DFT results

Compound  Space group  Method  Result
Nb4B  No. 47  r2SCAN  magnetic moment 0.0 μB/atom
MoWBeZnN4  No. 156  HSE06  calculated lowest direct bandgap 2.01 eV
Os2Ti3O10  No. 136  r²SCAN+U  atomic volume 11 Å^3/atom
(100) NbLi3Te4 surface  No. 215  r²SCAN+rVV10  E_vac − E_VBM 4.6 eV
(11-23) GaMn3NbHf surface  No. 186  r2SCAN  surface energy γ 2.2 J m-2
Co2IrSn  P3m1  r2SCAN  ΔEf -0.1 eV atom⁻¹
Al2Ge  No. 71  r2SCAN  crystal density 4.20 g cm⁻³; energy relative to competing phases 211 meV per atom; atomisation energy per atom 3.48 eV atom⁻¹; total density of states (TDOS) at EF 0.38 per eV per atom
AgTmKO2  No. 11  r2SCAN  ΔEf -2.4 eV atom⁻¹